Simulation summary

InGaNSb (space group P3m1) | PET-OMat-S (machine-learned potential) | elastic constant C44: 13.74 GPa | Poisson's ratio (Voigt–Reuss–Hill average): 0.370 | polycrystalline longitudinal sound velocity: 3.834 km/s | S-wave velocity of the polycrystalline material: 1.742 km/s | Debye temperature Θ_D from the average sound velocity: 207.4 K
Al2NP (space group R3m) | MACE-MPA-0+D3(BJ) (machine-learned potential) | elastic constant C44: 52.39 GPa
LuTlAsCl (space group R3m) | SevenNet-0+D3(BJ) (machine-learned potential) | elastic constant C44: 11.97 GPa | Poisson's ratio (Voigt–Reuss–Hill average): 0.328
InGaAl2O6 (space group R32) | SevenNet-0 (machine-learned potential) | elastic constant C44: 65.85 GPa | maximum phonon frequency at Γ (simulation cell): 683.0 cm-1 | Poisson's ratio (Voigt–Reuss–Hill average): 0.332 | polycrystalline longitudinal sound velocity: 7.382 km/s | S-wave velocity of the polycrystalline material: 3.706 km/s | Debye temperature Θ_D from the average sound velocity: 570.7 K